With PBEsol, we obtain for CaHg3F8 in No. 221 a bulk modulus K of 97 GPa.
Calculations on IrGe2 in Pnnm with PBEsol yield a bulk modulus K of 154 GPa.
Calculations on MoPtAl2 in P4/mmm with SevenNet-l3i5 (machine-learned potential) yield a bulk modulus K of 187 GPa.
Calculations on BeZnSn2N4 in No. 82 with PBEsol yield a bulk modulus K of 156 GPa.
With EAM (force field), we obtain for Ag8Al in I4/mmm a bulk modulus K of 100 GPa.
With PET-OMat-S (machine-learned potential), we obtain for TiV2TaC4 in No. 160 a bulk modulus K of 275 GPa.
Calculations on Al3Y2GaN6 in No. 187 with PBEsol yield a bulk modulus K of 160 GPa.
Calculations on Ag2SiSe2Te in No. 36 with PET-OMat-S (machine-learned potential) yield a bulk modulus K of 43 GPa.
Calculations on Cd2Hg2ZnS5 in No. 8 with Stillinger-Weber (force field) yield a bulk modulus K of 66 GPa.
Calculations on NaCdP in No. 129 with PBEsol yield a bulk modulus K of 42 GPa.
With PBEsol, we obtain for Y6PdPtAg4 in I4/mmm a bulk modulus K of 86 GPa.
Calculations on Ti2VW in Fm-3m with PET-OMat-S (machine-learned potential) yield a bulk modulus K of 139 GPa.
Calculations on MgRuIrGe in No. 216 with PET-OMat-S (machine-learned potential) yield a bulk modulus K of 187 GPa.
Calculations on Sr2MnZnO2S2 in No. 8 with PET-OMat-S (machine-learned potential) yield a bulk modulus K of 60 GPa.
With PET-MAD-S 1.6 (machine-learned potential), we obtain for RhCu4 in I4/mmm a bulk modulus K of 151 GPa.
With PBEsol, we obtain for SnSi4O9 in No. 5 a bulk modulus K of 125 GPa.
With HSE06, we obtain for La4Al2O in No. 139 a bulk modulus K of 56 GPa.
With HSE06, we obtain for ZrIrSb in No. 216 a bulk modulus K of 169 GPa.
With PET-OMat-S (machine-learned potential), we obtain for Ru4NiPd3Si4 in No. 121 (remark: doubtful: the cell is unstable against strain in DFT) a bulk modulus K of 185 GPa.
With MACE-MPA-0 (machine-learned potential), we obtain for Gd3TiO in P-4m2 a bulk modulus K of 71 GPa.
Calculations on ZrNiZnAl in P-6m2 with PBEsol yield a bulk modulus K of 138 GPa.
With PBEsol, we obtain for HfCu4Al in No. 216 a bulk modulus K of 156 GPa.
With HSE12, we obtain for MgCd3S2Te2 in No. 38 a bulk modulus K of 49 GPa.
Calculations on BaSrTe2O6 in No. 148 with PBEsol yield a bulk modulus K of 50 GPa.